First-principles data

AlGaN2 [P4/nmm, no. 129], 4 + 4 superlattice | HSE06 hybrid DFT | theoretical energy gap: 2.87 eV
NbRu4Sc [F-43m, no. 216], on the lattice of ScNbCo4 | r2SCAN meta-GGA (remark: without LO-TO splitting) | highest-frequency Γ mode without LO–TO splitting: 475 cm⁻¹
CaOSeZn [P6_3mc, no. 186] | HSE06 hybrid DFT | theoretical energy gap: 3.15 eV
CdKRbS2 [I-4m2, no. 119] | PET-OMat-S (machine-learned potential) | mean atomic volume: 32.1 Å³/atom
Au2Cs2Mg2SSe3 [Cm, no. 8] | DFT (PBEsol) | E_form: -0.98 eV per atom
AlGaIn2Sb4 [P-4m2, no. 115] | DFT-LDA | mean atomic volume: 30.6 Å³/atom
half-Heusler FeTeTi | HSE06 hybrid DFT | theoretical E_g (direct): 2.694 eV
Ag3Cs3P2 [R-3m, no. 166] | r2SCAN meta-GGA | a: 6.398 Å | cell parameter along the c axis: 21.57 Å | calculated density: 5.109 g/cm^3 | average nearest-neighbor distance: 2.928 Å
BeCdGe2P4 [I-4, no. 82] | r2SCAN meta-GGA | E_form: -0.21 eV per atom
AuInPtSr [R3m, no. 160] | SevenNet-l3i5 (machine-learned potential) | E_form: -0.67 eV per atom
chalcopyrite MgN2Si | DFT (PBEsol) | mean atomic volume: 10.6 Å³/atom
MoO4W [Cmmm, no. 65], -2.25% uniaxial strain along [001] | r2SCAN meta-GGA (remark: doubtful) | strain-induced change in total energy: 7.526 meV atom⁻¹